Simulation summary

- As2 Cd1 Li1 Y1 in #156: HSE06 computed minimum direct band gap 1.56 eV, theoretical density 5.39 g/cm^3, energy relative to competing phases 42 meV atom⁻¹
- Br2 I1 Mg1 Rb1 in #127: HSE06 computed minimum direct band gap 3.89 eV